When polar orthorhombic (Pca21) Hf0.75Zr0.25O2 with Si on 6.25% of the cation sites (stress-free, one quasi-random Hf23Zr7Si2O64 cell, single domain, axis 1 the long one and 3 along the polarization as counted from fluorite) is calculated with DFT-LDA (remark: not checked against measurements), the stiffness coefficient C44 is 82 GPa, the stiffness coefficient C55 is 58 GPa and the stiffness coefficient C66 is 104 GPa.
We ran r2SCAN meta-GGA on ferroelectric orthorhombic Hf$_{0.5}$Zr$_{0.5}$O$_{2}$ (space group Pca21) with 1.56% of the anion sites occupied by S (stress-free, one quasi-random Hf16Zr16O63S cell, single domain, axis 1 the long one and 3 along the polarization as counted from fluorite) (remark: not checked against measurements) and found that its stiffness coefficient C44 is 88 GPa, its stiffness coefficient C55 is 87 GPa and its stiffness coefficient C66 is 125 GPa.
When polar orthorhombic (Pca21) ZrO2 with Al on 6.25% of the cation sites and H on 3.12% of the anion sites (stress-free, one quasi-random Zr30Al2O62H2 cell, single domain, axis 1 the long one and 3 along the polarization as counted from fluorite) is calculated with HSE06 hybrid DFT (remark: not checked against measurements), the stiffness coefficient C44 is 87 GPa, the stiffness coefficient C55 is 66 GPa and the stiffness coefficient C66 is 107 GPa.
We ran DFT (PBEsol) on scandium-doped HfO$_{2}$ in the polar Pca2_1 phase, Sc on 12.5% of cation sites with compensating V_O on 3.12% of O sites ((001) film at 0% biaxial strain, one quasi-random Hf28Sc4O62 cell, single domain, axis 1 the long one and 3 along the polarization as counted from fluorite) (remark: not checked against measurements) and found that its stiffness coefficient C44 is 76 GPa, its stiffness coefficient C55 is 72 GPa and its stiffness coefficient C66 is 107 GPa.
When Pca2₁ HfO$_{2}$ with Sr on 3.12% and Mo on 3.12% of the cation sites (stress-free, one quasi-random Hf30SrMoO64 cell, single domain, axis 1 the long one and 3 along the polarization as counted from fluorite) is calculated with DFT-LDA (remark: not checked against measurements), the stiffness coefficient C44 is 91 GPa, the stiffness coefficient C55 is 94 GPa and the stiffness coefficient C66 is 135 GPa.